When CaRh2Ge2 (I4/mmm) is calculated with r²SCAN, the average QTAIM atomic volume of Ca is 13.5 Å³, the average QTAIM atomic volume of Rh is 19.6 Å³ and the average QTAIM atomic volume of Ge is 18.3 Å³.